First-principles data

According to LAK on r2SCAN geometries, an O atom (bonded to 1 In and 3 Zn; 3.67 Å from the defect) at interstitial H (charge -1; as H on metal; nearest metals In at 1.9 Å, In at 2.0 Å, In at 2.9 Å, Zn at 3.1 Å and Zn at 3.4 Å) in indium zinc oxide (amorphous, 5 In per 1 Zn) (remark: such values missed their lab check; a learned potential made the glass; usually not the lowest form at this charge) has an oxygen-17 quadrupolar coupling C_Q of 1.76 MHz.

At the HSE06 on r2SCAN geometries level, an O atom (neighbours Ga at 1.85 Å (which has 4 O), Ga at 1.94 Å (5 O), In at 2.09 Å (5 O); 2.83 Å from the defect) at an O vacancy holding one H (charge +1; as H on metal; the missing O was bonded to 3 In; nearest metals In at 2.2 Å, In at 2.5 Å, In at 2.6 Å, In at 2.8 Å and Ga at 3.0 Å) in amorphous In-Ga oxide (In:Ga = 3:1) (remark: such values missed their lab check; a learned potential made the glass) shows an oxygen-17 quadrupolar coupling C_Q of 5.87 MHz and a ηQ of 0.06.

According to LAK on r2SCAN geometries, an O atom (bonded to 2 In and 2 Ga at 2.00 to 2.22 Å) in indium gallium oxide (amorphous, 1 In per 2 Ga) (defect-free, melt-quenched sample 4) (remark: such values missed their lab check; a learned potential made the glass) has an oxygen-17 quadrupolar coupling C_Q of 1.58 MHz.

According to DFT (r2SCAN), an O atom (bonded to 1 In and 3 Zn; 3.71 Å from the defect) at interstitial H (charge +1; as a hydroxyl; nearest metals Zn at 2.2 Å, Zn at 2.4 Å, Zn at 2.4 Å, Zn at 2.7 Å and In at 2.7 Å) in amorphous In-Zn oxide (In:Zn = 1:5) (remark: such values missed their lab check; a learned potential made the glass; includes a lasting rearrangement of the glass) has an oxygen-17 quadrupolar coupling C_Q of 2.51 MHz and a ηQ of 0.56.

At the LAK on r2SCAN geometries level, an O atom (bonded to 1 Ga and 3 Zn; 3.04 Å from the defect) at an O vacancy holding two H (charge +2; as one H on metal and a hydroxyl; the missing O was bonded to 4 Zn; nearest metals Zn at 1.8 Å, Zn at 2.1 Å, Zn at 2.7 Å, Zn at 2.9 Å and Ga at 3.5 Å) in a-InGaZnO (In:Ga:Zn = 1:3:6) (remark: such values missed their lab check; a learned potential made the glass) shows an oxygen-17 quadrupolar coupling C_Q of 3.90 MHz.

According to LAK on r2SCAN geometries, an O atom (bonded to 3 In and 1 Ga; 3.30 Å from the defect) at an O vacancy with two H 2.1 and 4.1 Å away (charge +2; as one H on metal and a hydroxyl; the missing O was bonded to 1 In and 2 Ga; the metals nearest to the vacant site are Ga at 2.4 Å, In at 2.5 Å, Ga at 2.6 Å, In at 3.2 Å and In at 3.3 Å) in a-InGaZnO (In:Ga:Zn = 3:2:1) (remark: such values missed their lab check; a learned potential made the glass) has an oxygen-17 quadrupolar coupling C_Q of -2.34 MHz.

At the HSE06 on r2SCAN geometries level, an O atom (bonded to 1 Ga and 2 Zn; 3.91 Å from the defect) at interstitial H (charge +1; as a hydroxyl; nearest metals Ga at 2.3 Å, Ga at 2.6 Å, Ga at 2.7 Å, Ga at 3.1 Å and Ga at 3.3 Å) in amorphous Ga-Zn oxide (Ga:Zn = 2:1) (remark: such values missed their lab check; a learned potential made the glass; includes a lasting rearrangement of the glass) shows an oxygen-17 quadrupolar coupling C_Q of 3.89 MHz.

At the HSE06 on r2SCAN geometries level, an O atom (bonded to 2 In and 1 Zn; 3.88 Å from the defect) at interstitial H (charge -1; as a hydroxyl; nearest metals In at 2.5 Å, In at 2.5 Å, Zn at 2.5 Å, In at 2.6 Å and In at 2.7 Å) in amorphous In-Ga-Zn oxide (In:Ga:Zn = 5:1:3) (remark: such values missed their lab check; a learned potential made the glass; it may ionize in a larger cell; metals trap two of the electrons, and in HSE06 such forms are almost never as stable as charge +1; includes a lasting rearrangement of the glass) shows an oxygen-17 quadrupolar coupling C_Q of 4.88 MHz.

At the r2SCAN with semicore states level, an O atom (bonded to 3 Ga at 1.85 to 1.90 Å) (the 2nd highest in coupling of 3 such) in amorphous In-Ga oxide (In:Ga = 1:5) (defect-free, quenched sample 7) (remark: such values missed their lab check; a learned potential made the glass) shows an oxygen-17 quadrupolar coupling C_Q of 5.89 MHz.

At the HSE06 on r2SCAN geometries level, an O atom (bonded to 2 Ga and 2 Zn; 2.90 Å from the defect) at interstitial H (charge +1; as a hydroxyl; nearest metals Ga at 2.4 Å, Zn at 2.5 Å, Zn at 2.5 Å, Ga at 2.6 Å and Ga at 2.8 Å) in amorphous Ga-Zn oxide (Ga:Zn = 5:1) (remark: such values missed their lab check; a learned potential made the glass) shows an oxygen-17 quadrupolar coupling C_Q of 3.86 MHz.

According to r2SCAN with semicore states, an O atom (bonded to 2 In and 1 Ga at 1.94 to 2.15 Å) in amorphous In-Ga oxide (In:Ga = 2:1) (defect-free, quenched sample 7) (remark: such values missed their lab check; a learned potential made the glass) has an oxygen-17 quadrupolar coupling C_Q of -2.90 MHz.

At the HSE06 on r2SCAN geometries level, an O atom (bonded to 1 In and 2 Ga; 3.86 Å from the defect) at an O vacancy with one H 4.3 Å away (charge -1; as H on metal; the missing O was bonded to 1 In and 2 Ga; the metals nearest to the vacant site are Ga at 1.6 Å, Ga at 1.7 Å, In at 1.8 Å, Ga at 2.7 Å and Ga at 4.2 Å) in indium gallium oxide (amorphous, 1 In per 1 Ga) (remark: such values missed their lab check; a learned potential made the glass; metals trap two of the electrons, and in HSE06 such forms are almost never as stable as charge +1) shows an oxygen-17 quadrupolar coupling C_Q of 4.08 MHz.